{"formula": "F on O's site in amorphous InGaZnO4", "case": "at an O site originally bonded to Zn at 1.97 Å, In at 2.06 Å, In at 2.20 Å, In at 2.21 Å", "xc": "r2SCAN meta-GGA", "remark": "a learned potential made the glass; not checked against measurements; one site in one model", "O-vacancy filling reaction energy vs. ½F2 (q_empty = 0, q_filled = +1, EF at CBM, favorable below zero) [eV]": -4.00, "O-vacancy filling reaction energy vs. ½F2 (q_empty = +2, q_filled = +1, EF at CBM, favorable below zero) [eV]": -3.84}
{"formula": "N_O in amorphous In-Ga-Zn-O (In:Ga:Zn = 1:4:1)", "case": "at an O site originally bonded to Ga at 1.87 Å, Ga at 2.10 Å, In at 2.18 Å", "xc": "DD-PBE0", "remark": "a learned potential made the glass; not checked against measurements, and a related check on crystals missed; one site in one model", "O-vacancy filling reaction energy vs. ½N2 (q_empty = 0, q_filled = -1, EF at CBM, favorable below zero) [eV]": -0.21, "O-vacancy filling reaction energy vs. ½N2 (q_empty = +2, q_filled = -1, EF at CBM, favorable below zero) [eV]": -0.51}
{"formula": "F_O in amorphous In-Zn oxide (In:Zn = 1:2)", "case": "mean over sites", "xc": "HSE06 hybrid DFT", "remark": "a learned potential made the glass; not checked against measurements", "O-vacancy filling reaction energy vs. ½F2 (q_empty = +2, q_filled = +1, EF at CBM, favorable below zero) [eV]": -3.90}
{"formula": "N_O in amorphous In-Ga-Zn-O (In:Ga:Zn = 3:1:2)", "case": "at an O site originally bonded to Ga at 1.85 Å, Zn at 2.02 Å, Zn at 2.05 Å, In at 2.11 Å", "xc": "HSE06 (relaxed in HSE06)", "remark": "a learned potential made the glass; not checked against measurements, and a related check on crystals missed; one site in one model", "O-vacancy filling reaction energy vs. ½N2 (q_empty = 0, q_filled = -1, EF at CBM, favorable below zero) [eV]": 1.01, "O-vacancy filling reaction energy vs. ½N2 (q_empty = +2, q_filled = -1, EF at CBM, favorable below zero) [eV]": 1.49}
{"formula": "F_O in amorphous Ga-Zn oxide (Ga:Zn = 5:1)", "case": "at an O site originally bonded to Ga at 1.81 Å, Ga at 1.87 Å, Ga at 1.96 Å", "xc": "r2SCAN meta-GGA", "remark": "a learned potential made the glass; not checked against measurements; one site in one model", "O-vacancy filling reaction energy vs. ½F2 (q_empty = 0, q_filled = +1, EF at CBM, favorable below zero) [eV]": -3.97, "O-vacancy filling reaction energy vs. ½F2 (q_empty = +2, q_filled = +1, EF at CBM, favorable below zero) [eV]": -5.13}
{"formula": "N_O in amorphous In-Ga-Zn-O (In:Ga:Zn = 2:1:2)", "case": "at an O site originally bonded to Zn at 1.98 Å, In at 2.08 Å, In at 2.09 Å", "xc": "HSE06 hybrid DFT", "remark": "a learned potential made the glass; not checked against measurements, and a related check on crystals missed; one site in one model", "O-vacancy filling reaction energy vs. ½N2 (q_empty = 0, q_filled = -1, EF at CBM, favorable below zero) [eV]": 0.83, "O-vacancy filling reaction energy vs. ½N2 (q_empty = +2, q_filled = -1, EF at CBM, favorable below zero) [eV]": 1.03}
{"formula": "F_O in amorphous In-Ga-Zn-O (In:Ga:Zn = 1:3:6)", "case": "mean over sites", "xc": "HISS", "remark": "a learned potential made the glass; not checked against measurements", "O-vacancy filling reaction energy vs. ½F2 (q_empty = 0, q_filled = +1, EF at CBM, favorable below zero) [eV]": -4.22, "O-vacancy filling reaction energy vs. ½F2 (q_empty = +2, q_filled = +1, EF at CBM, favorable below zero) [eV]": -5.28}
{"formula": "Cl_O in amorphous Ga-Zn oxide (Ga:Zn = 2:1)", "case": "at an O site originally bonded to Ga at 1.85 Å, Ga at 2.03 Å, Zn at 2.12 Å, Zn at 2.15 Å", "xc": "HSE06 (relaxed in HSE06)", "remark": "a learned potential made the glass; not checked against measurements; one site in one model", "O-vacancy filling reaction energy vs. ½Cl2 (q_empty = 0, q_filled = +1, EF at CBM, favorable below zero) [eV]": -1.69, "O-vacancy filling reaction energy vs. ½Cl2 (q_empty = +2, q_filled = +1, EF at CBM, favorable below zero) [eV]": -2.42}